Computed values

bare W(110) versus amorphous Si3N4 with 4.3 NH2 and 4.3 NH per nm², initial uptake of Mo(CO)6 after the inhibitor 3-hexyne (100 Pa; a full layer wherever it stays), precursor at 10 Pa | transition-state theory on optB88-vdW//r2SCAN+rVV10 (no better than guessing on published processes) (remark: r2SCAN+rVV10 missed its lab check on sticking probabilities; first steps on ideal surfaces, not a film's selectivity; one patch of a glass that a learned potential made; the slab has a lower form; this approach missed its lab check on selectivity; uptake on W(110) is rough) | log10 of the relative uptake rate on W(110) versus Si3N4 at 150 °C -22.1 | log10 of the relative uptake rate on W(110) versus Si3N4 at 250 °C -18.4